First-principles data

Calculations on one Ru adatom at the A step of Cu(111), the step with a square microfacet with r2SCAN+rVV10 (remark: the adatom is metastable, as it's lower once it enters or rearranges the surface) yield a first-neighbour Cu distance at the step foot of 2.46 Å, a Bader partial charge at the base of the step of -0.02 e and an unsigned Hirshfeld atomic spin moment at the foot of the step of 2.03 μB.